rev-vdW-DF2 gives ordered Nb₀.₅Ta₀.₅SSe (space group C2/m) an atomic volume of 20.5 Å³/atom. MACE-MPA-0 (machine-learned potential) gives the V-Fe-Co compound V₃FeCo₄ (space group I4/mmm) (at p = 5 GPa) an atomic volume of 11.1 Å³/atom. PET-OMat-S (machine-learned potential) gives Ga₃In₃P₂Sb₄ (space group Cm) (biaxial ε∥ = -3%, (001) plane) an atomic volume of 28.5 Å³/atom. DFT (r2SCAN) predicts that ordered YNi₄Si₀.₅Ge₀.₅ (space group Immm) (biaxial ε∥ = -1%, (001) plane) has an atomic volume of 13.4 Å³/atom. r2SCAN+SOC gives barium rhodium germanide (BaRh₃Ge₂) (space group P6/mmm) an atomic volume of 18.3 Å³/atom. Stillinger-Weber (force field) gives ordered Cd₀.₂₅Zn₀.₇₅S₀.₅Te₀.₅ (space group R3m) an atomic volume of 25.0 Å³/atom. DFT (PBEsol) predicts that the Sr-Cd-Au-Zn compound Sr₂CdAuZn₄ (space group Pm) (remark: doubtful: it relaxed to a cell whose proportions differ from the given one's by over 8%) has an atomic volume of 21.3 Å³/atom. DFT (r2SCAN) gives NbO₁₁PbTaV₂ (space group R3m) (biaxial ε∥ = -1%, (0001) plane) an atomic volume of 15.1 Å³/atom. DFT (PBEsol) predicts that IrNi3Ag6Al2 (space group P3m1) has an atomic volume of 14.5 Å³/atom. PET-OMat-S+D3(BJ) (machine-learned potential) predicts that double perovskite CoFeLa₂O₆ (space group R3̄) (-0.75% uniaxial deformation along [0001]) has an atomic volume of 11.5 Å³/atom. MACE-MPA-0 (machine-learned potential) predicts that tantalum tungsten molybdenum carbide (TaWMo₂C₄) (space group P3m1) (biaxial ε∥ = +1%, (0001) plane) has an atomic volume of 10.7 Å³/atom. DFT (PBEsol) predicts that Ta4IrMg3 (space group Pmmm) (remark: doubtful: it relaxed to a cell whose proportions differ from the given one's by over 8%) has an atomic volume of 17.2 Å³/atom.